Computed values

r2SCAN+SOC run on FePtNi2 in P4/mmm finished: magnetic moment per atom = 1.3 μ_B/atom
SevenNet-0 (machine-learned potential) run on Ca2HfZrGe2O10 in P-1, #2 finished: modulus of rigidity (Hill average) = 48.11 GPa, polycrystalline Young's modulus (Hill) = 123.4 GPa, Hill-averaged Poisson ratio = 0.282, longitudinal acoustic velocity (polycrystalline average) = 5.641 km/s, speed of sound (shear waves, polycrystal) = 3.106 km/s, θD^el = 431.4 K
DFT (r2SCAN) run on NbW3 in Immm, at 8 GPa (remark: without LO-TO splitting) finished: highest Γ-point phonon frequency = 276 cm⁻¹
DFT (LDA) run on Sc2PSe in P4/mmm, #123 finished: atomic volume = 18 A^3/atom
DFT-PBEsol run on Zn2Si2P2SbAs in C2, #5 finished: reciprocal of the direction-averaged inverse hole effective mass = 0.216 mₑ, modulus of rigidity (Hill average) = 44.59 GPa, polycrystalline Young's modulus (Hill) = 112.0 GPa, highest zone-center phonon frequency of the computed cell = 438.9 cm⁻¹, energy of mixing ΔE_mix (reference states: ZnSiPAs and ZnSiPSb, both in space group I212121) = 3.666 meV/atom, Hill-averaged Poisson ratio = 0.256
DFT-PBEsol run on KInO2 in P-3m1, #164 (remark: doubtful) finished: reciprocal of the direction-averaged inverse hole effective mass = 1.397 mₑ
SevenNet-0 (machine-learned potential) run on SrCd2F6 in P-31m, #162 finished: B0 = 59 GPa
DFT (r2SCAN) run on LiZnSn in F-43m, #216 finished: density of states within about 0.2 eV of the Fermi energy = 0.352 states/eV per atom, Fermi-surface average of vF = 11.88 10⁵ m/s, ħω_p (directional average) = 8.393 eV, directionally averaged resistivity–mean free path product = 8.525 10⁻¹⁶ Ω m²
r2SCAN+D3(BJ)-ATM run on Y2ZnGeN4 in I-4 (remark: without LO-TO splitting) finished: highest Γ-point phonon frequency = 686 cm⁻¹
hybrid DFT (HSE06) run on LiZn2GaO4 in I-42m, #121 finished: average electron effective mass = 0.32 mₑ
DFT-PBEsol run on Pd2Ga3 in P-3m1, #164, at the lattice parameters of Pd2Al3 finished: density of states within about 0.2 eV of the Fermi energy = 0.282 states/eV per atom
hybrid DFT (HSE06) run on KZn4Sb3 in P4/mmm, #123 finished: atomic volume = 27 A^3/atom
DFT-PBEsol run on In2GaN3 in Imm2, #44 finished: ΔEf = -0.2 eV per atom
DFT (r2SCAN) run on Ti2FeIr2PtAl2 in P-4m2, #115 (remark: without LO-TO splitting) finished: highest Γ-point phonon frequency = 365 cm⁻¹
PET-MAD-S 1.6 (machine-learned potential) run on TiMo5IrAg in Pmm2, #25 finished: modulus of rigidity (Hill average) = 77.36 GPa, polycrystalline Young's modulus (Hill) = 204.4 GPa, Hill-averaged Poisson ratio = 0.321, longitudinal acoustic velocity (polycrystalline average) = 5.159 km/s, speed of sound (shear waves, polycrystal) = 2.648 km/s, θD^el = 353.6 K
DFT-PBEsol run on TiMoSi2 in Pmn21 (remark: doubtful) finished: ρ(300 K) = 82 μΩ·cm